Q: What does DFT-r2SCAN give for Ta_Si at the C core of the 90° Shockley partial dislocation in SiC (carborundum) (F$\bar{4}$3m, no. 216) (Burgers vector 1/6⟨112⟩, line along ⟨110⟩, glide plane (111), core structure: glide set, with the double-period reconstruction, one defect per 12.3 Å of line)?
A: The nearest-neighbor distance of Ta at the dislocation core, charge state +1 is 2.01 Å, the Löwdin charge on Ta at the dislocation core in charge state +1 is 1.31 e, the core-centre distance of the minimum-energy site, charge +1 is 3.6 Å and the excess Voronoi cell volume in the defect-free core at its preferred segregation site (charge state +1) is 6.6 %.